With DFT (PBEsol), we obtain for P substituting for Ru at the coincidence interface of RuAl(110) with Ta-terminated WC-type TaN(0001) (one solute atom per 1.51 nm², matched at 6:10 surface cells, rotated by 24.7°, TaN strained by 1.6% and -0.5%) (remark: not checked against measurements; an idealized interface, with no sites tried inside the TaN; a lower, rearranged form isn't counted) a minimum segregation energy over all sites, relative to a substitutional site in bulk RuAl (negative if bound) of -0.94 eV.